Simulation summary

| crystal | space group | theory | result |
|---|---|---|---|
| Ca₆La₂NiMn₃Ge₄O₂₄ | R3̄, no. 148 | r2SCAN | bulk modulus K 191 GPa |
| PbSnTe2 | R-3m | r2SCAN+rVV10 | net magnetic moment μ 0.00 μB/atom |